{"formula": "GaIn2Sr4", "sg": "R-3m", "case": "(10-11) facet, 9.5-Å-thick slab", "xc": "DFT-r2SCAN", "average nearest-neighbor distance [Å]": 3.343, "film thickness t from the outermost nuclear positions [Å]": 8.175, "smallest interatomic separation [Å]": 3.238}
{"formula": "NbSn2S6", "sg": "C2/m", "case": "sheet, 2 layers", "xc": "r2SCAN+D3(BJ)", "average nearest-neighbor distance [Å]": 2.502, "vertical distance between the top and bottom atoms [Å]": 9.014, "mean interlayer d-spacing [Å]": 5.860}
{"formula": "Pd2Sc3Zn3", "sg": "P-62m", "case": "(10-10) facet, 11.9-Å-thick slab", "xc": "DFT-r2SCAN", "average nearest-neighbor distance [Å]": 2.698, "film thickness t from the outermost nuclear positions [Å]": 10.34, "smallest interatomic separation [Å]": 2.659}
{"formula": "Cu2MgSe3SiTe", "sg": "Cm", "case": "(010) facet, 8.2-Å-thick slab", "xc": "DFT-HSE06", "average nearest-neighbor distance [Å]": 2.357, "film thickness t from the outermost nuclear positions [Å]": 8.244, "smallest interatomic separation [Å]": 2.210}
{"formula": "SrMgSn", "sg": "Pnma", "case": "(001) surface, 8.7 Å film", "xc": "DFT-r2SCAN", "average nearest-neighbor distance [Å]": 3.024, "film thickness t from the outermost nuclear positions [Å]": 7.714, "smallest interatomic separation [Å]": 2.833}
{"formula": "Ca2SrZn2", "sg": "I4/mmm", "case": "(100) facet, 7.4-Å-thick slab", "xc": "DFT-r2SCAN", "average nearest-neighbor distance [Å]": 2.895, "film thickness t from the outermost nuclear positions [Å]": 5.351, "smallest interatomic separation [Å]": 2.406}
{"formula": "Co2Pt", "sg": "I4_1/amd", "case": "(001) facet, 11.0-Å-thick slab", "xc": "DFT-PBEsol", "average nearest-neighbor distance [Å]": 2.488, "film thickness t from the outermost nuclear positions [Å]": 9.040, "smallest interatomic separation [Å]": 2.422}
{"formula": "CPZr3", "sg": "Cmcm", "case": "(100) facet, 6.9-Å-thick slab", "xc": "DFT-r2SCAN", "average nearest-neighbor distance [Å]": 2.306, "film thickness t from the outermost nuclear positions [Å]": 5.189, "smallest interatomic separation [Å]": 2.192}
{"formula": "RuZn2Si", "case": "(10-10) film, about 10 Å thick (on the ordered crystal's own axes), with Rh for the outermost Ru", "xc": "DFT-PBEsol", "average nearest-neighbor distance [Å]": 2.393, "vertical distance between the top and bottom atoms [Å]": 8.964, "substituent–host NN distance in the slab [Å]": 2.259}
{"formula": "MgScRhPd", "sg": "F-43m", "case": "(110) surface, 4.5 Å film", "xc": "DFT-r2SCAN", "average nearest-neighbor distance [Å]": 2.603, "film thickness t from the outermost nuclear positions [Å]": 2.559}
{"formula": "AsGa4N3", "sg": "Cm", "case": "(010) facet, 8.4-Å-thick slab", "xc": "DFT-r2SCAN", "average nearest-neighbor distance [Å]": 1.970, "film thickness t from the outermost nuclear positions [Å]": 8.257, "smallest interatomic separation [Å]": 1.842}
{"formula": "RhCo2Ni", "sg": "P4mm", "case": "(110) surface, 5.4 Å film", "xc": "DFT-r2SCAN", "average nearest-neighbor distance [Å]": 2.449, "film thickness t from the outermost nuclear positions [Å]": 3.843, "smallest interatomic separation [Å]": 2.382}
{"formula": "CdHg2SeTe2", "sg": "Cmc2_1", "case": "(100) facet, 6.7-Å-thick slab", "xc": "DFT-r2SCAN", "average nearest-neighbor distance [Å]": 2.728, "film thickness t from the outermost nuclear positions [Å]": 4.835, "smallest interatomic separation [Å]": 2.716}
{"formula": "silver mercuric iodide", "sg": "I-42m", "case": "(101) facet, 11.3-Å-thick slab", "xc": "DFT-HSE06", "average nearest-neighbor distance [Å]": 2.785, "film thickness t from the outermost nuclear positions [Å]": 10.46, "smallest interatomic separation [Å]": 2.755}
{"formula": "CoCr", "sg": "Pmma", "case": "(001) facet, 8.6-Å-thick slab", "xc": "DFT-r2SCAN", "average nearest-neighbor distance [Å]": 2.379, "film thickness t from the outermost nuclear positions [Å]": 6.883, "smallest interatomic separation [Å]": 2.346}
{"formula": "Fe2Hf3Si4", "sg": "C2/m", "case": "(010) facet, 5.8-Å-thick slab", "xc": "DFT-r2SCAN", "average nearest-neighbor distance [Å]": 2.445, "film thickness t from the outermost nuclear positions [Å]": 4.234, "smallest interatomic separation [Å]": 2.293}
{"formula": "Co5Cr", "sg": "Cm", "case": "(010) facet, 3.7-Å-thick slab", "xc": "DFT-PBEsol", "remark": "doubtful", "average nearest-neighbor distance [Å]": 2.296, "film thickness t from the outermost nuclear positions [Å]": 2.365, "smallest interatomic separation [Å]": 1.978}
{"formula": "AuRbTe3U", "sg": "Cmcm", "case": "(110) facet, 12.5-Å-thick slab", "xc": "DFT-PBEsol", "average nearest-neighbor distance [Å]": 2.898, "film thickness t from the outermost nuclear positions [Å]": 11.29, "smallest interatomic separation [Å]": 2.642}
{"formula": "BaCaAu2", "sg": "Fm-3m", "case": "(110) surface, 5.3 Å film", "xc": "DFT-r2SCAN", "average nearest-neighbor distance [Å]": 3.030, "film thickness t from the outermost nuclear positions [Å]": 3.568, "smallest interatomic separation [Å]": 2.975}
{"formula": "Au3InMg2Y3", "sg": "Amm2", "case": "(010) facet, 13.0-Å-thick slab", "xc": "DFT-r2SCAN", "average nearest-neighbor distance [Å]": 2.854, "film thickness t from the outermost nuclear positions [Å]": 11.56, "smallest interatomic separation [Å]": 2.732}
{"formula": "MoNi2Zn", "sg": "P4/mmm", "case": "(110) facet, 9.3-Å-thick slab", "xc": "DFT-r2SCAN", "average nearest-neighbor distance [Å]": 2.490, "film thickness t from the outermost nuclear positions [Å]": 7.732, "smallest interatomic separation [Å]": 2.416}
{"formula": "BaSr", "case": "(001)-oriented film, t ≈ 10 Å, outermost Ba atoms replaced with Ca", "xc": "DFT-PBEsol", "average nearest-neighbor distance [Å]": 4.020, "vertical distance between the top and bottom atoms [Å]": 7.019, "substituent–host NN distance in the slab [Å]": 3.969}
{"formula": "V4Ni2P3", "case": "(010) film, about 10 Å thick ({10-10} on the underlying hexagonal axes), with W for the outermost V", "xc": "DFT-PBEsol", "average nearest-neighbor distance [Å]": 2.294, "vertical distance between the top and bottom atoms [Å]": 9.089, "substituent–host NN distance in the slab [Å]": 2.461}
{"formula": "N3Sc2Zr", "sg": "P-3m1", "case": "(11-20) facet, 9.5-Å-thick slab", "xc": "DFT-r2SCAN", "average nearest-neighbor distance [Å]": 2.150, "film thickness t from the outermost nuclear positions [Å]": 7.808, "smallest interatomic separation [Å]": 2.089}
{"formula": "CaAuIn", "sg": "Pnma", "case": "(100) surface, 3.6 Å film", "xc": "DFT-r2SCAN", "average nearest-neighbor distance [Å]": 2.871, "film thickness t from the outermost nuclear positions [Å]": 2.508, "smallest interatomic separation [Å]": 2.831}
{"formula": "NbW6Mo5", "sg": "Immm", "case": "(001) surface, 6.7 Å film", "xc": "DFT-r2SCAN", "average nearest-neighbor distance [Å]": 2.687, "film thickness t from the outermost nuclear positions [Å]": 4.398, "smallest interatomic separation [Å]": 2.671}
{"formula": "LuMoO4Cl", "sg": "P-1", "case": "(001) surface, 13.0 Å film", "xc": "DFT-HSE06", "average nearest-neighbor distance [Å]": 1.927, "film thickness t from the outermost nuclear positions [Å]": 14.95, "smallest interatomic separation [Å]": 1.737}
{"formula": "Ba2Nb2O7", "sg": "C2/m", "case": "(110) facet, 6.2-Å-thick slab", "xc": "DFT-HSE06", "average nearest-neighbor distance [Å]": 1.959, "film thickness t from the outermost nuclear positions [Å]": 4.695, "smallest interatomic separation [Å]": 1.800}
{"formula": "CuSn2", "sg": "Pnma", "case": "(100) facet, 8.0-Å-thick slab", "xc": "DFT-r2SCAN", "average nearest-neighbor distance [Å]": 2.649, "film thickness t from the outermost nuclear positions [Å]": 6.700, "smallest interatomic separation [Å]": 2.573}
{"formula": "La6NS2Se3", "sg": "C2/m", "case": "(010) facet, 12.3-Å-thick slab", "xc": "DFT-r2SCAN", "average nearest-neighbor distance [Å]": 2.776, "film thickness t from the outermost nuclear positions [Å]": 10.53, "smallest interatomic separation [Å]": 2.409}
{"formula": "SSe3SnTa", "sg": "Pm", "case": "two-dimensional (2D) nanosheet, 4L", "xc": "r2SCAN+D3(BJ)", "average nearest-neighbor distance [Å]": 2.563, "vertical distance between the top and bottom atoms [Å]": 21.19, "mean interlayer d-spacing [Å]": 6.031}
{"formula": "Pt3Si4Zr2", "sg": "Cmce", "case": "(110) facet, 5.1-Å-thick slab", "xc": "DFT-r2SCAN", "average nearest-neighbor distance [Å]": 2.460, "film thickness t from the outermost nuclear positions [Å]": 3.911, "smallest interatomic separation [Å]": 2.355}